[r2SCAN] alpha-SnO (space group P4/nmm), Y on Sn's site, charge +1 (remark: such values missed their lab check, which had only other elements): Sn 3d binding-energy shift from the defect-free crystal in the initial-state approximation (average of 4 atoms 3.5 Å from the defect center) = 0.17 eV, Sn 3d binding-energy shift from the defect-free crystal in the initial-state approximation (average of 4 atoms 3.8 Å from the defect center) = 0.34 eV, Sn 3d binding-energy shift from the defect-free crystal in the initial-state approximation (average of 3 atoms 3.9 Å from the defect center) = 0.13 eV